PET-MAD-S 1.6 (machine-learned potential) gives wurtzite ZnS in P63mc (+2% biaxial strain in the (0001) plane, other dimensions held) an energy relative to the unstrained cell of 8.394 meV/atom and a mean in-plane stress, positive in tension of 3.292 GPa.

PET-MAD-S 1.6 (machine-learned potential) gives BaMg4La in F-43m a shear modulus (Hill average) of 18.41 GPa, a Young's modulus (Hill average) of 46.05 GPa, an elastic constant C11 of 54.79 GPa, an elastic constant C12 of 18.76 GPa and an elastic constant C44 of 18.68 GPa.

PET-OMat-S (machine-learned potential) predicts that NbTiN2 in P3m1 has a volume of 12.8 Å³/atom.

SevenNet-l3i5 (machine-learned potential) gives RuIr2NbO8 in Imm2 an energy of formation of -1.28 eV/atom.